Computed values

Within r2SCAN ΔSCF on r2SCAN+rVV10 geometries, a Ga atom (bonded to 3 C, and to O of the surface) of intact adsorbed GaMe3 on amorphous InGaZnO4 with 6.9 OH per nm² (coverage 0.86 per nm²) (remark: not checked against measurements; one small patch, and a learned potential made the glass; the surface is metastable, as it has a lower form; at best metastable, as a reacted form is lower) is found to have a ΔE$_B$(Ga 2p3/2) with Ga bonded to 3 C in gas-phase GaMe3 as zero of -2.09 eV, an initial-state part of the Ga 2p3/2 shift (relative to Ga bonded to 3 C in gaseous GaMe3) of -1.07 eV and a final-state (screening) part of the Ga 2p3/2 shift (relative to Ga bonded to 3 C in gaseous GaMe3) of -1.02 eV.